Simulation summary

Task: estimate the B3LYP-D4/C-PCM result for the first transition state (TS1) for OH⁻ attack on Si(OH)3-GeH3 (a cluster representing SiGe) leading to Si–Ge bond rupture in water (3 further explicit waters, etchant at 1 mol/L, associative path; at this point: Si-O forms and H transfer).
Answer: silicon–germanium separation along the bond to the leaving group 2.378 Å, modulus of the imaginary frequency ωi 133 cm^-1, incipient Si–O bond length 2.467 Å and angle between the forming bond and the leaving-group bond 78 degrees

Task: estimate the r2SCAN+rVV10 result for the reaction In* + 3 F* + 3 Si(CH3)3(OCH3)(g) → In vacancy + In(OCH3)3(g) + 3 SiF(CH3)3(g) at a top In atom (originally bonded to 3 O and 3 F) on fluorinated bixbyite In2O3(111), with 3.4 F per nm² (1.78 nm² cell) (remark: this method missed its lab check on which materials etch).
Answer: overall reaction energy, normalized per atom removed 6.08 eV

Task: estimate the r2SCAN + Landauer transport result for Cl at the (11-21)[1-100] symmetric tilt grain boundary in hcp Ru (replacing Ru, 2.39 solute atoms per nm²) (remark: this method missed its lab check on pure metals' clean boundaries).
Answer: change in specific resistance relative to the clean grain boundary 0.171 fΩ m², RA product 0.567 fΩ m², 1 − T̄ (T̄ = mean electron transmission probability) 47.1 % and Landauer conductance per unit cross-sectional area 0.8297 ×10¹⁵ S/m²

Task: estimate the a collision-limit estimate on ωB97M(2)//PBE0-D3(BJ) result for the gas-phase reaction [Li(NH2)]2 → 2 Li(NH2) (remark: not checked against measurements).
Answer: log10 of the upper-bound first-order rate constant (s⁻¹) in the high-pressure limit at 200 °C -10.0, log10 of the upper-bound first-order rate constant (s⁻¹) in the high-pressure limit at 300 °C -5.2 and log10 of the upper-bound first-order rate constant (s⁻¹) in the high-pressure limit at 400 °C -1.8